Simulation summary

[MACE-MPA-0 (machine-learned potential)] NiIr₇ in Fm3̄m, Zn dopant on a Ni site, 1 out of 4: substitution energy = -0.32 eV
[DFT (PBEsol)] ZnPt₂Ge₂ (0001) in P3̄m1, t_film = 10.3 Å: γ_surf = 0.62 J m-2